Calculated properties

Q: What does rev-vdW-DF2 give for splitting of Si(CH3)2(OH)* into co-products Si(CH3)2* and OH* on the (110) face of molybdenum (remark: this method missed its lab check)?
A: The barrier height from the adsorbed reactant to the transition state is 0.49 eV.

Task: estimate the optB88-vdW//rev-vdW-DF2 result for acetylacetone dissociation (Hacac* → acac* + H*) on Ru(0001) (Hacac: acetylacetone (enol), acac: acetylacetonate) (remark: the same calculation in rev-vdW-DF2 missed its lab check).
Answer: barrier height from the adsorbed reactant to the transition state 0.66 eV and transition-state energy relative to the gas-phase reactant -1.08 eV